Pt2GeSb in Pmmn
functional: DFT-r2SCAN
magnetic moment: 0.00 Bohr magnetons per atom

Ce-Ni-Al compound Ce2Ni4Al3 in Cmce
functional: DFT-r2SCAN
magnetic moment: 0.00 Bohr magnetons per atom

Ba3Sn2(BO3)3Br in C222_1
functional: r2SCAN+rVV10
ρ: 5.09 g/cm³
E_hull (compound itself excluded from the hull): 46 meV/atom
atomization energy per atom: 5.91 eV per atom

SrCu2SiSe4 in P3_121
functional: r2SCAN+rVV10
mean specific surface energy of the Wulff polyhedron: 0.58 J/m2
fraction of the Wulff shape covered by the predominant {hkl} family: 39 %
flatness of the crystal's equilibrium form: 1
Wulff shape elongation: 1.14
Wulff crystal sphericity: 0.93
5 nm particle formation energy: -0.763 eV per atom

rubidium magnesium aluminum germanide (Rb2MgAlGe2) in P-4m2, (001)-oriented surface
functional: DFT-r2SCAN
molecular H2O adsorption energy (DFT, r2SCAN): -0.61 eV

rubidium titanium oxide (Rb2Ti2O5) in Pbam
functional: DFT-r2SCAN
mean atomic volume: 14.8 Å3/atom

ScCrO4Cl in C2/m
functional: DFT-r2SCAN
magnetic moment: 0.00 Bohr magnetons per atom

Li5Cd2N3 in R-3m
functional: DFT-r2SCAN
E_form: -0.24 eV per atom

barium titanium oxide (Ba2TiO4) in P2_1/c
functional: a fit to the RPA's screening (on r2SCAN's bands)
screening parameter μ: 1.35 Å⁻¹

Ta2SiC in P63/mmc, (10-10) surface
functional: DFT-r2SCAN
surface energy σ: 2.06 J/m2

Ca5Mn11BeZnP12 in P1
functional: DFT-r2SCAN
G: 42 GPa
modulus of elasticity: 102 GPa

LiMg4CoF12 in P21212
functional: DFT-r2SCAN
G: 39 GPa
modulus of elasticity: 102 GPa

ordered In0.5Ga0.5N in Pmc2_1, interstitial H atom (H_i)
functional: DFT-r2SCAN
remark: may include the filling of a band
E_bind (single H interstitial): -1.46 eV

Sc-Ir-Al compound Sc4Ir6Al17 in P1, spin polarisation off
functional: DFT-r2SCAN
mean atomic volume: 16.3 Å3/atom

Ti2GeSi3 in Amm2, (102) surface
functional: DFT-r2SCAN
surface energy σ: 1.41 J/m2

calcium molybdenum oxide (Ca3MoO6) in R-3
functional: DFT-HSE06
theoretical electronic band gap: 4.03 eV

Na-Ca-Mg-Rh compound NaCa2Mg8Rh4 in I4/mmm, neutral missing Rh atom (v_Rh)
functional: DFT-r2SCAN
net moment change per monovacancy (ΔM_vac): 0.39 μ_B

tetragonal AgInSe2
functional: r2SCAN+rVV10
K_0: 54 GPa
experimental value: bulk modulus 42 GPa (chalcopyrite)

GaRh12Sb11Se12 (10-12) surface in P3
functional: r2SCAN+rVV10
surface energy σ: 1.39 J/m2

scandium titanium tungsten nitride (Sc4Ti15WN20) in P4/m, compare: mixture
functional: DFT-PBEsol
GGA-PBEsol bandgap E_g: 0.00 eV

Cs2BeSiTe2Se2 in C2
functional: DFT-r2SCAN
theoretical smallest direct band-gap energy E_g,dir: 2.46 eV

scandium iridium hydride (ScIrH6) in R-3m
functional: DFT-r2SCAN
E_form: -0.34 eV per atom

praseodymium neodymium fluoride (PrNdF6) in P321
functional: DFT-r2SCAN
high-frequency dielectric constant ε_∞: 2.71
lowest optical phonon frequency ω_opt(Γ): -10 cm⁻¹
highest Γ-point phonon frequency including LO–TO splitting: 469 cm⁻¹

rubidium lithium gadolinium hydride (Rb2LiGdH6) in Fm-3m, (110)-oriented surface
functional: DFT-r2SCAN
ionization potential (IP): 4.91 eV

Cu-Au compound CuAu3 in I4/mmm
functional: DFT-r2SCAN
magnetic moment: 0.00 Bohr magnetons per atom

Hf-Zr-Pd compound HfZr2Pd3 in P4mm
functional: DFT-r2SCAN
G: 50 GPa
modulus of elasticity: 135 GPa

SrLa3CoTi3O12 in P1
functional: DFT-r2SCAN
magnetic moment: 0.03 Bohr magnetons per atom

Bi2B3Br3 in P1
functional: r2SCAN+rVV10
ρ: 5.21 g/cm³
E_hull (compound itself excluded from the hull): 22 meV/atom
atomization energy per atom: 3.94 eV per atom

platinum germanide (Pt7Ge) in I-42m, (213)-oriented surface
functional: DFT-r2SCAN
surface energy σ: 1.58 J/m2

Sr3Sc2O5Te in P4/mmm, start: r²SCAN
functional: GW (G₀W₀@r2SCAN)
theoretical electronic band gap: 4.11 eV

pyrochlore Lu2Mn2O7
functional: DFT-r2SCAN
G: 126 GPa
modulus of elasticity: 318 GPa

calcium antimonide (Ca4Sb5) in I4/mmm, face: (0 0 1)
functional: a learned potential, on slabs that it relaxed and DFT didn't
mean surface energy γ of the equilibrium morphology (slabs relaxed by ML force field, not by DFT): 0.30 J/m2
relative area of the predominant {hkl} family on the equilibrium crystal shape (ECS), from MLIP-optimized slabs without DFT reoptimization: 62 %
flatness of the Wulff polyhedron based on surface slabs relaxed only with a machine-learned force field: 1
Wulff shape elongation (MLIP-relaxed slabs, no DFT relaxation): 1.73
sphericity Ψ of the Wulff construction from slabs optimized with a machine-learned interatomic potential and not with DFT: 0.89
area fraction of {001} facets in the Wulff shape (MLIP-relaxed slabs, no DFT relaxation): 0.00 %